Computed values

ωB97M-V//PBE0-D3(BJ) gives gaseous NiCl2(NMe3) an open-shell broken-symmetry singlet energy relative to the triplet of 47.6 kJ/mol.
r2SCAN+rVV10 predicts that α-cristobalite SiO2(101) (4.9 single silanols per nm²) with adsorbed CH3 (coverage 0.61 per nm², intact) has an adsorbate net charge from Bader analysis of 0.03 e, a VL shift upon adsorption of -0.15 eV and a size of the Hirshfeld-partitioned spin moment on the adsorbed species of 0.91 μB.
PBEsol on rescaled r2SCAN geometries predicts that a substrate-free layer, 1.24 nm thick, parallel to the (100) plane of cobalt disilicide (CoSi2) in #225 (9 atomic layers, both faces Si-terminated, with 7.1 H atoms/nm² adsorbed in an ordered layer on the top face, 300 K, current along [001]) (remark: not checked against measurements) has a ballistic-limit G/W of 12.2 G₀/nm, a Sharvin conductance per unit area of 0.766 ×10¹⁵ S/m², an area-normalized ballistic conductance relative to bulk of 0.950, a fraction of bulk conductivity at the same constant scattering time of 0.740 and a ballistic conductance normalised by that of the bare film for the same transport direction of 0.824.
B3LYP-D4/C-PCM gives the first transition state in the aqueous cleavage of the Si-Si bond of SiH-Si across the dimer of a nine-atom cage cut from Si(100) and capped with H (a cluster model of silicon) by F⁻ (3 further explicit waters, etchant at 1 mol/L, associative path; at this point: Si-F forms) a Si–Si distance to the leaving group of 2.449 angstrom, a magnitude of the imaginary frequency ν‡ of 111 cm⁻¹, a forming Si–F bond distance of 2.264 angstrom and a ∠(incoming group···central atom–leaving group) of 175 deg.
LAK + Boltzmann transport predicts that the Si termination of MnP-type NiSi(001) with atomic C adsorbed at a coverage of one atom per cell (cut with its top layer 0.59 Å above the next (Ni) layer, 103 Å² surface cell) (remark: the same calculation in r2SCAN missed its lab check on pure metals; the bare face reconstructs in this cell) has a degree of diffuse electron scattering, 1 - p (0 when purely specular) of 0.629, a Δρ·d per surface, thick-film limit, averaged over current directions of 11.29 μΩ cm nm, a (ρ − ρ_bulk)·d per surface of a thick film, current parallel to [010] of 14.57 μΩ cm nm, a (ρ − ρ_bulk)·d per surface of a thick film, current parallel to [100] of 8.02 μΩ cm nm, a non-specular (diffuse) scattering cross section per defect of 21.6 Å² and an excess ρ·t over the clean surface for a normalized defect density of 1 nm⁻² of 3.87 μΩ cm nm.
ωB97M(2)//PBE0-D3(BJ) predicts that the gas-phase reaction AsCl2(NEt2) → AsCl2 + NEt2 (remark: not checked against measurements) has a bond dissociation energy at 298 K (as an enthalpy) of 257.8 kJ/mol.
scalar-relativistic CCSD(T) gives an isolated pair of neutral Be and Re atoms (lowest electronic state found, relative to the separate atoms) (remark: not checked against measurements; lacks spin-orbit coupling, which matters here) an interatomic potential at 0.7 Å of 160.0 eV, an interatomic potential at 0.8 Å of 96.72 eV, an interatomic potential at 0.9 Å of 59.23 eV, an interatomic potential at 1 Å of 37.19 eV, an interatomic potential at 1.1 Å of 23.66 eV and an interatomic potential at 1.2 Å of 15.21 eV.
r2SCAN+rVV10 predicts that a 3-atom Ta cluster on monolayer h-BN (lowest form found, unreacted with the surface) (remark: this method missed its lab check) has an energy gain per atom on clustering of isolated adatoms (positive if clustering is favorable) of 3.48 eV, a dissociation energy for loss of one atom as an isolated adatom of 6.24 eV, an energy per atom relative to the bulk metal of 4.02 eV and an Eb = (E_slab + n E_atom − E_cluster/slab)/n of 4.28 eV.